Task: estimate the DFT (r2SCAN) result for an O atom (bonded to 3 In and 1 Ga; 3.79 Å from the defect) at interstitial H (charge -1; as a hydroxyl; nearest metals Zn at 2.3 Å, Ga at 2.5 Å, Zn at 2.8 Å, Ga at 2.9 Å and Ga at 3.2 Å) in glassy InGaZnO4 (remark: not checked against measurements; a learned potential made the glass; it may ionize in a larger cell; metals trap two of the electrons, and in HSE06 such forms are almost never as stable as charge +1; includes a lasting rearrangement of the glass; without the cell's charged background, about 0.2 eV higher per unit of positive charge; with the core hole its sign may differ).
Answer: initial-state contribution to the O 1s binding energy shift from the average over O atoms in the defect-free film -0.07 eV and O 1s binding energy shift without final-state effects, relative to the same atom in the absence of the defect -0.27 eV

Q: What does harmonic transition-state theory on RPBE//rev-vdW-DF2 give for the reaction CH3CHCH* → CH3CCH* + H* on Mo(321) (remark: no saddle was found on the path)?
A: The log10 of the forward rate coefficient in s⁻¹ at 200 °C is 13.0, the log10 of the forward rate coefficient in s⁻¹ at 300 °C is 13.1, the log10 of the forward rate coefficient in s⁻¹ at 400 °C is 13.1 and the log10(k_rev/s⁻¹) at 300 °C, per site at unit coverages is 0.9.

Q: What does PBE0-D3(BJ)//ωB97X-D3(BJ) give for the gas-phase dissociation TeH(iPr) → Te(iPr) + H (remark: not checked against measurements; a structure keeps a stray imaginary mode)?
A: The bond dissociation energy at 0 K is 2.65 eV.

Q: What does ωB97M-V//ωB97X-D3(BJ) give for the gas-phase dissociative ionization e⁻ + SiMe3(NHMe) → SiMe2(NHMe) + CH3⁺ + 2 e⁻ (remark: not checked against measurements)?
A: The Eth (thermochemical, 0 K) is 13.70 eV.

Task: estimate the ωB97M-V//ωB97X-D3(BJ) result for gaseous AsH(NMe2)⁻ (anion of: (dimethylamido)hydridoarsenic).
Answer: spin multiplicity of the lowest electronic state 1

Task: estimate the r2SCAN+rVV10 result for an S atom (in CH3O3S; bonded to 3 O and C; accepting 2 H bonds from O) of the adsorbed product of the step OH* + MeSO3H → O3SMe* + H2O on hydroxylated α-Al2O3(0001), with 15.3 bridging OH per nm² (coverage 0.73 per nm²) (remark: the product may have lower forms).
Answer: shortest S–O bond 1.45 Å, length of the longest sulfur–oxygen bond 1.52 Å, d_S-C 1.76 Å, closest H···acceptor contact distance in hydrogen bonds received from O–H groups 2.58 Å and height above the topmost non-hydrogen atom of the adsorbate-free surface 1.8 Å

Q: What does RPBE give for the asymmetric 46.4° grain boundary (12 -11 5)/(16 -3 -5) (Σ29) in CsCl-type NiAl (remark: not checked against measurements)?
A: The grain boundary energy (γgb) is 1.05 J/m^2.

Q: What does r2SCAN on r2SCAN+rVV10 geometries give for a Si atom (in C3H9Si; bonded to 3 C, and to O of the surface) of the adsorbed product of the step SiMe3Cl → SiMe3* + Cl* on clean (-111)-oriented monoclinic HfO2 surface (adsorption density 0.76 nm⁻²) (remark: the product may have lower forms)?
A: The ground-state Bader charge of Si is 2.90 e, the Si Bader charge (core-hole state, incl. hole charge) is 2.21 e and the adsorbate Bader electron gain in the core-hole state (overstates charge transfer) is 0.25.

Q: What does ωB97M-V//r2SCAN+rVV10 give for the reaction Li* + F* + HCl(g) → LiCl* + HF(g) at a top Li atom (originally bonded to 5 F) on LiF(100) (1.18 nm² cell) (remark: not checked against measurements)?
A: The reaction energy of the ligand uptake step is 0.25 eV.

Q: What does RPBE//rev-vdW-DF2 give for HI adsorbed on Si-terminated MnP-type RhSi(011) (axes b < a < c) (remark: the same calculation in rev-vdW-DF2 missed its lab check; some starts fell apart, so it may be short-lived)?
A: The adsorption energy ΔE_ads (exothermic negative) is 0.07 eV.

Q: What does harmonic transition-state theory on optB88-vdW//rev-vdW-DF2 give for the elementary step CH3NC(CH2)NCH2* + * → CH3NC(CH2)NCH* + H* on Ru(10-11) (remark: the same calculation in rev-vdW-DF2 missed its lab check on barriers)?
A: The log10 of the forward rate coefficient in s⁻¹ at 200 °C is 8.6, the log10 of the forward rate coefficient in s⁻¹ at 300 °C is 9.4, the log10 of the forward rate coefficient in s⁻¹ at 400 °C is 10.0 and the log10(k_rev/s⁻¹) at 300 °C, per site at unit coverages is 6.7.

Task: estimate the r2SCAN+rVV10 result for the reaction Hf(NMe2)4 → C8H23HfN4* + H* (by C-H scission; Hf(NMe2)4 = tetrakis(dimethylamido)hafnium) at a full inhibitor layer of pyrrole (bound by pyrrole → C4H4N* + ½ H2; 4.7 per nm²), less one molecule per cell, on bare W(110) slab (slab cell with a surface area of 1.48 nm²).
Answer: QTAIM charge of the reacting W atom at the transition state 0.20 e, QTAIM charge of the reacting C atom at the transition state 0.35 e and QTAIM charge of the reacting H atom at the transition state -0.30 e

Task: estimate the hybrid DFT (HSE06) result for the Σ39 (111) twist grain boundary in diamond-cubic Si (remark: from thin grains and few k-points, so it can be tenths of an eV off).
Answer: calculated Eg 1.37 eV, E_HOMO − E_VBM,bulk -0.10 eV and E_LUL − E_CBM,bulk 0.14 eV

Q: What does PBEsol on r2SCAN+rVV10 geometries give for a shorted capacitor of wurtzite Al0.67Sc0.33N (0001) between Co-ended CoAl(001) electrodes (8 cation planes thick, ordered alloy with zigzag chains of the rarer cation, CsCl-type CoAl strained to fit the film, abrupt single-domain model) (remark: the same calculation in r2SCAN+rVV10 missed its lab check; sensitive to spin; includes any change in the interface's bonding)?
A: The ferroelectric modulation of the electron barrier height (polarisation away from minus towards the electrode) is 1.03 eV.

Q: What does transition-state theory on HSE06-D3(BJ)//r2SCAN+rVV10 (no better than guessing on published processes) give for the initial uptake of PCl3 with no inhibitor on bare buckled-dimer Si(100)-p(2×2) vs a-HfO2 (6.7 OH/nm²) (p_precursor = 10 Pa) (remark: r2SCAN+rVV10 missed its lab check on sticking probabilities; first steps on ideal surfaces, not a film's selectivity; one patch of a glass that a learned potential made; this approach missed its lab check on selectivity; uptake on bare Si may be too high)?
A: The base-10 logarithm of the relative uptake rate on bare silicon versus HfO2 at 400 °C is 1.9 and the base-10 logarithm of the relative uptake rate on bare silicon versus HfO2 at 500 °C is 3.1.

Task: estimate the ωB97M-V/SMD//B3LYP-D4 result for the first transition state in the aqueous cleavage of the Zr-N bond of Zr(OH)3-NH2 (a cluster model of the oxidised surface of a nitride of Zr) by HF2⁻ (3 further explicit waters, etchant at 1 mol/L, a path on which the metal first binds the new group; at this point: Zr-F forms).
Answer: Zr–N(leaving group) Wiberg bond index 0.32, IAO charge on the central Zr atom 1.73 e, charge of the departing N atom in the intrinsic atomic orbital basis -0.81 e and Wiberg index of the developing Zr···F bond 0.08

Task: estimate the PBEsol + Landauer transport result for Cu substituting for Al at the Σ3 (112)[1-10] symmetric tilt grain boundary in L12 Al3Sc (areal solute density 0.61 atoms/nm²) (remark: the same calculation in r2SCAN missed its lab check on pure metals' clean boundaries; the solute hardly binds there; the solute's site lies off the boundary plane; may not be converged).
Answer: change in specific resistance relative to the clean grain boundary 0.1 fΩ m², resistance-area product 1.83 fΩ m², mean probability of electron backscattering at the interface 50.8 % and Landauer conductance per unit area 0.2775 ×10¹⁵ S/m²

Task: estimate the r2SCAN on r2SCAN+rVV10 geometries result for an N atom (in C6H20HfN3O3Zr; bonded to 2 C and Zr; one of 3 alike) of the adsorbed product of the step Hf-O-H* + Zr(NMe2)4 → Hf-O-Zr(NMe2)3* + HNMe2 (earlier: HfCl4 binds at O-H and loses Cl as HCl, then H2O replaces the grafted group's Cl with OH, releasing HCl (three times)) on hydroxylated α-cristobalite SiO2(101) (single silanols, 4.9 OH/nm²) (adsorption density 0.61 nm⁻²) (remark: the product may have lower forms).
Answer: ground-state Bader charge of N -1.31 e, N Bader charge (core-hole state, incl. hole charge) -1.20 e, adsorbate Bader electron gain in the core-hole state (overstates charge transfer) 0.09 and initial-state ΔBE(N 1s) range across like atoms (max − min) 0.20 eV

Q: What does CCSD(T)//PBE0-D3(BJ) give for the gas-phase reaction MnCp(CO)2(PF3) → MnCp(CO)2 + PF3 (remark: a ground state's spin is unsure)?
A: The BDE_298 is 229.1 kJ mol⁻¹.

Task: estimate the r2SCAN+rVV10 result for the reaction Zr-O + H2O → Zr-OH + H-O of one molecule with one Zr-O bond in amorphous Zr2Al2O7 (at one 2.28 Å bond picked as typical, with the attacked Zr bonded to 8 O, and the leaving O to 2 Al and 2 Zr at angles of 99°, 102° and 135° to the bond) (remark: a learned potential made the glass; other bonds change too; the attacked bond doesn't fully break).
Answer: change in zero-point energy on reaction (from the free molecule and the empty glass) 0.15 eV

Q: What does r2SCAN with spin–orbit coupling give for Y5Ru2 in C2/c (r2SCAN structure, axes b < c < a)?
A: The ⟨vF⟩ is 2.17 ×10⁵ m/s.

Q: What does DFT (r2SCAN) give for a complex of Al-site Mg and a N-site vacancy (MgAl–VN) in wurtzite AlN (charge state +2) (remark: such values missed their lab check, which had only other elements)?
A: The average change in aluminum 2p binding energy from its perfect-crystal value for 2 atoms 2.9 Å from the defect center (initial-state approximation) is 1.74 eV, the initial-state Al 2p BE shift vs. pristine bulk (one atom, 3.1 Å from defect center) is 1.39 eV, the average change in aluminum 2p binding energy from its perfect-crystal value for 2 atoms 3.2 Å from the defect center (initial-state approximation) is 0.51 eV, the average change in aluminum 2p binding energy from its perfect-crystal value for 2 atoms 3.6 Å from the defect center (initial-state approximation) is 0.50 eV and the average change in aluminum 2p binding energy from its perfect-crystal value for 2 atoms 3.8 Å from the defect center (initial-state approximation) is 0.45 eV.

Task: estimate the scalar-relativistic r2SCAN result for an isolated neutral Se–I atom pair (most stable electronic state found).
Answer: highest occupied one-electron energy level at an internuclear separation of 0.3 Å -3.32 eV, highest occupied one-electron energy level at an internuclear separation of 0.35 Å -2.35 eV, highest occupied one-electron energy level at an internuclear separation of 0.4 Å -2.58 eV, highest occupied one-electron energy level at an internuclear separation of 0.45 Å -3.52 eV, highest occupied one-electron energy level at an internuclear separation of 0.5 Å -3.40 eV and highest occupied one-electron energy level at an internuclear separation of 0.6 Å -3.83 eV

Q: What does PBEsol (partly with r2SCAN force constants) + T-matrix and Boltzmann transport give for Ge-site Mn (MnGe) in zinc-blende Ge0.5Si0.5 (ordered model, charge state 0, 3 unpaired spins, defect density 1e20 cm^-3, relaxation time approximation at 300 K) (remark: the same calculation in r2SCAN missed its lab check; leaves out scattering by the defect's spin or reorientation; rough, as its electronic state depends on the k-points; the real, disordered material conducts heat much less well)?
A: The phonon frequency at 50% cumulative lattice thermal conductivity is 2.8 THz and the phonon mean free path (MFP) at which cumulative κ reaches 50% of the total is 88 nm.